Calculated properties

Crystal & Space group & Theory & Remark & ΔE$_f$ [eV/atom] \\
\hline
Pd$_5$S & #12 & RPA@r2SCAN & doubtful: it includes the strain energy of another functional's geometry & -0.07 \\
Fe$_3$CuSi$_4$ & #146 & rMS-RPBEl & doubtful: it includes the strain energy of another functional's geometry & -0.31 \\
Mg3IrAu2 & P4/mmm & RPA@r2SCAN & - & -0.49 \\
MgSc$_3$O & #65 & LAK & doubtful: it includes the strain energy of another functional's geometry & -1.30 \\